Calculated properties

r²SCAN run on an O vacancy in amorphous InGaZnO4 of low density (5.53 g/cm³), 168-atom sample no. 3 (remark: a learned potential made the glass; not checked against measurements; the RPA puts such levels lower in energy) finished: Ec − E(+2/0), lowest-energy site for each charge state = -0.36 eV